{"formula": "In2SrBa", "sg": "P4/mmm", "xc": "r2SCAN", "width of the photon-energy range with hyperbolic dispersion [eV]": 0.00, "interband ε2 averaged over 800–2500 nm": 22}
{"formula": "In3Pd2La", "sg": "P6/mmm", "xc": "r2SCAN", "width of the photon-energy range with hyperbolic dispersion [eV]": 0.00, "interband ε2 averaged over 800–2500 nm": 14}
{"formula": "Ir4BiS8", "sg": "C2/m", "xc": "r2SCAN", "width of the photon-energy range with hyperbolic dispersion [eV]": 0.33, "interband ε2 averaged over 800–2500 nm": 2.3}
{"formula": "Sc6C2AsS3", "sg": "C2/m", "xc": "r2SCAN", "width of the photon-energy range with hyperbolic dispersion [eV]": 0.00, "interband ε2 averaged over 800–2500 nm": 1.0}
{"formula": "Ni5RhZn6", "sg": "Cmmm", "xc": "r2SCAN", "width of the photon-energy range with hyperbolic dispersion [eV]": 0.00, "interband ε2 averaged over 800–2500 nm": 30}
{"formula": "BaSrNi3", "sg": "P3m1", "xc": "r2SCAN+rVV10", "width of the photon-energy range with hyperbolic dispersion [eV]": 0.00, "interband ε2 averaged over 800–2500 nm": 31}
{"formula": "Pd9Ti2Mg", "sg": "P4/mmm", "xc": "r2SCAN", "width of the photon-energy range with hyperbolic dispersion [eV]": 0.00, "interband ε2 averaged over 800–2500 nm": 28}
{"formula": "FeAgZn4", "sg": "P4/mmm", "xc": "r2SCAN", "width of the photon-energy range with hyperbolic dispersion [eV]": 0.00, "interband ε2 averaged over 800–2500 nm": 24}
{"formula": "IrRhY2", "sg": "P4/mmm", "xc": "r2SCAN", "width of the photon-energy range with hyperbolic dispersion [eV]": 0.00, "interband ε2 averaged over 800–2500 nm": 38}
{"formula": "CuPrSi", "sg": "P63/mmc", "xc": "r2SCAN", "width of the photon-energy range with hyperbolic dispersion [eV]": 0.00, "interband ε2 averaged over 800–2500 nm": 31}
{"formula": "Sn2ZnPtBa", "sg": "P4/nmm", "xc": "r2SCAN", "width of the photon-energy range with hyperbolic dispersion [eV]": 0.00, "interband ε2 averaged over 800–2500 nm": 26}
{"formula": "Cu2ScGe2", "sg": "I4/mmm", "xc": "r2SCAN", "width of the photon-energy range with hyperbolic dispersion [eV]": 0.00, "interband ε2 averaged over 800–2500 nm": 32}
{"formula": "LaRhPtAl5", "sg": "Imm2", "xc": "r2SCAN", "width of the photon-energy range with hyperbolic dispersion [eV]": 0.00, "interband ε2 averaged over 800–2500 nm": 32}
{"formula": "Pt6Zn8Al", "sg": "R-3", "xc": "r2SCAN", "width of the photon-energy range with hyperbolic dispersion [eV]": 0.00, "interband ε2 averaged over 800–2500 nm": 39}
{"formula": "PdTi6Se2", "sg": "P-62m", "xc": "r2SCAN", "width of the photon-energy range with hyperbolic dispersion [eV]": 0.00, "interband ε2 averaged over 800–2500 nm": 50}
{"formula": "Ga2In6Sr", "sg": "P4/mmm", "xc": "r2SCAN", "width of the photon-energy range with hyperbolic dispersion [eV]": 0.00, "interband ε2 averaged over 800–2500 nm": 72}
{"formula": "InZn12", "sg": "I4/mmm", "xc": "r2SCAN", "width of the photon-energy range with hyperbolic dispersion [eV]": 0.00, "interband ε2 averaged over 800–2500 nm": 81}
{"formula": "IrNi2Sc4", "sg": "R-3m", "xc": "r2SCAN", "width of the photon-energy range with hyperbolic dispersion [eV]": 0.00, "interband ε2 averaged over 800–2500 nm": 38}
{"formula": "Mn2Si", "sg": "P-62m", "xc": "r2SCAN", "width of the photon-energy range with hyperbolic dispersion [eV]": 0.00, "interband ε2 averaged over 800–2500 nm": 32}
{"formula": "Cu4Y3Ca", "sg": "R-3m", "xc": "r2SCAN", "width of the photon-energy range with hyperbolic dispersion [eV]": 0.00, "interband ε2 averaged over 800–2500 nm": 26}
{"formula": "Fe6CoRh", "sg": "Cmmm", "xc": "r2SCAN", "width of the photon-energy range with hyperbolic dispersion [eV]": 0.00, "interband ε2 averaged over 800–2500 nm": 32}
{"formula": "Cu2PdSc2", "sg": "P4/mbm", "xc": "r2SCAN", "width of the photon-energy range with hyperbolic dispersion [eV]": 0.00, "interband ε2 averaged over 800–2500 nm": 36}
{"formula": "InZn5Ag7", "sg": "Imm2", "xc": "r2SCAN", "width of the photon-energy range with hyperbolic dispersion [eV]": 0.00, "interband ε2 averaged over 800–2500 nm": 59}
{"formula": "Ti2ScN", "sg": "Cmmm", "xc": "r2SCAN", "width of the photon-energy range with hyperbolic dispersion [eV]": 0.00, "interband ε2 averaged over 800–2500 nm": 25}